First-principles data

monolayer GaSe on Mg(0001); r2SCAN+rVV10; unrelaxed work of separation W<sub>sep</sub> 0.218 J m⁻²; monolayer–substrate separation 3.58 Å; work function Φ of the contact 3.89 eV; shift of the vacuum level caused by the 2D overlayer 0.0216 eV
Au(111)–ZrS<sub>2</sub> monolayer interface; r2SCAN+rVV10; unrelaxed work of separation W<sub>sep</sub> 0.621 J m⁻²; monolayer–substrate separation 2.67 Å; work function Φ of the contact 5.28 eV; shift of the vacuum level caused by the 2D overlayer -0.00590 eV